{"formula": "Os2Si2Y (100)", "sg": "I4/mmm", "case": "thickness t = 4.1 Å", "xc": "DFT-LDA", "vacuum work function [eV]": 4.68}
{"formula": "La2N2Pt (110)", "sg": "I4/mmm", "case": "thickness t = 10.5 Å", "xc": "DFT (PBEsol)", "vacuum work function [eV]": 2.82}
{"formula": "PdTa5 (110)", "sg": "P4/mmm", "case": "thickness t = 4.6 Å", "xc": "HSE06 hybrid DFT", "vacuum work function [eV]": 4.69}
{"formula": "Se3TeZr2", "sg": "Cm", "case": "atomically thin sheet, thickness of 2 layers", "xc": "DFT-LDA", "remark": "doubtful", "vacuum work function [eV]": 5.30}
{"formula": "Ag2Au3Zn2 (001)", "sg": "C2/m", "case": "thickness t = 12.6 Å", "xc": "optB88-vdW", "vacuum work function [eV]": 4.77}
{"formula": "Au2Sn3 (11-20)", "sg": "R-3c", "case": "thickness t = 10.9 Å", "xc": "r2SCAN meta-GGA", "vacuum work function [eV]": 4.35}
{"formula": "Mo2NbSe4Te2", "sg": "Cm", "case": "atomically thin sheet, thickness of 2 layers", "xc": "r2SCAN meta-GGA", "vacuum work function [eV]": 5.42}
{"formula": "PdNi4", "case": "(110) film, about 8 Å thick ({210} on the underlying cubic axes), with Pt for the outermost Ni", "xc": "HSEsol", "vacuum work function [eV]": 4.87}